Simulation summary

Calculations on Sb2SSe2 [R3m] with rVV10 (remark: doubtful: the gap is so narrow that the bands may be inverted) yield an electron effective mass of 0.34 electron masses.

Calculations on the potassium mercury phosphide K₄HgP₂ [#166] (+0.5% biaxial strain in the (11-20) plane) with DFT (PBEsol) yield an electron effective mass of 0.29 electron masses.